[PBE] LaIrGe (space group P63/mmc, No. 194): density = 9.86 g/cm³, energy above competing phases = 18 meV/atom, cohesive energy = 5.91 eV/atom, states at Fermi level = 0.76 per eV per atom
[PBEsol+DMFT at 600 K] β-MnO2, double counting: following, kelvin: 600: magnetic ions' share of the states at the poorer edge of that gap = 55 %
[r2SCAN] NaFe2TiO6 (space group C2, No. 5): largest atomic moment = 3.85 μB, magnetisation = 0.83 T
[r2SCAN] Ca2Ag(PO4)2 (space group P-1): magnetic moment = 0.00 μB per atom
[r²SCAN+rVV10] Be2(BH4)F3 (space group P21): volume = 9.8 Å³ per atom
[r2SCAN] CaNiSb (space group Pnma, No. 62): density = 5.93 g/cm³, energy above competing phases = 14 meV/atom, cohesive energy = 3.83 eV/atom, states at Fermi level = 0.54 per eV per atom
[HSE06] Rb2HgPdCl6 (space group I4/mmm, No. 139): calculated band gap = 1.86 eV
[r2SCAN] TlAlSi2Te6 (space group P1, No. 1): electronic permittivity by r2SCAN = 8.33